Simulation summary

crystal; space group; case; method; remark; distance from the Cu atom to its nearest neighbour, F (charge -1) [Å]; displacement of the Cu atom from the lattice site (charge -1) [Å]; distance from the Cu atom to its nearest neighbour, F (charge -2) [Å]; displacement of the Cu atom from the lattice site (charge -2) [Å]
α-AlF3; R-3c; Cu on Al's site; DD-RSH-CAM; this charge state isn't settled; 1.89; 0.00; 2.07; 0.00